We ran DFT-r2SCAN on a Ga atom (neighbours O at 1.83, 1.89, 1.94 and 1.99 Å; nearest metal Ga at 2.91 Å; 1.65 Å from the defect) at an O vacancy (charge +1; the missing O was bonded to 3 Ga; nearest metals Ga at 1.6 Å, Ga at 1.8 Å, Ga at 2.1 Å, In at 3.1 Å and Ga at 3.6 Å) in amorphous indium-gallium oxide (1:2 In:Ga) (remark: a learned potential made the glass; it may ionize in a larger cell; this form is never the stable one in HSE06) and found that its s contribution to the local spin moment in the PAW sphere is 0.039 electrons, its atomic p spin population (PAW sphere) is 0.044 electrons and its d spin density integrated over the atom's PAW sphere is 0.016 electrons.

We ran DFT-r2SCAN on an O atom (neighbours Ga at 1.89 Å (which has 3 O), Ga at 1.89 Å (4 O), Ga at 1.97 Å (5 O); 2.98 Å from the defect) at an O vacancy holding one H (charge 0; as H on metal; the missing O was bonded to 3 Ga; nearest metals Ga at 1.8 Å, Ga at 2.3 Å, Ga at 2.8 Å, Ga at 3.1 Å and Ga at 3.6 Å) in Ga<sub>2</sub>O<sub>3</sub> with an amorphous structure (remark: a learned potential made the glass; this form is never the stable one in HSE06) and found that its s contribution to the local spin moment in the PAW sphere is 0.008 electrons and its atomic p spin population (PAW sphere) is 0.071 electrons.

We ran LAK on r²SCAN geometries on an O atom (neighbours Zn at 1.90 Å (which has 2 O), Zn at 1.99 Å (4 O), In at 2.21 Å (6 O); 2.29 Å from the defect) at an O vacancy holding one H (charge 0; as H on metal; the missing O was bonded to 1 In and 3 Zn; nearest metals Zn at 1.8 Å, Zn at 1.9 Å, In at 2.1 Å, Zn at 2.3 Å and Zn at 3.4 Å) in InGaZnO<sub>4</sub> (amorphous, low density, 4.75 g/cm³) (remark: a learned potential made the glass; this form is never the stable one in HSE06) and found that its s contribution to the local spin moment in the PAW sphere is 0.006 electrons and its atomic p spin population (PAW sphere) is 0.070 electrons.

When a Ga atom (neighbours O at 1.85, 1.91, 1.96 and 2.14 Å; nearest metal Ga at 2.79 Å; 1.73 Å from the defect) with the most spin in its sphere at an O vacancy (charge +1; the missing O was bonded to 2 Ga and 1 Zn; nearest metals Ga at 1.7 Å, Zn at 2.3 Å, Ga at 3.1 Å, Ga at 3.3 Å and Ga at 3.4 Å) in amorphous Ga-Zn oxide (Ga:Zn = 2:1) is calculated with DFT-r2SCAN (remark: a learned potential made the glass; it may ionize in a larger cell; this form is never the stable one in HSE06), the s contribution to the local spin moment in the PAW sphere is 0.144 electrons, the atomic p spin population (PAW sphere) is 0.095 electrons and the d spin density integrated over the atom's PAW sphere is 0.006 electrons.